First-principles data

Au5Bi4 (space group I4/mmm)
functional: r2SCAN
states at the Fermi level: 0.32 per eV per atom

Cs3Ag2MnBr9 (space group P-3m1)
functional: r²SCAN+U+rVV10
states at the Fermi level: 0.27 per eV per atom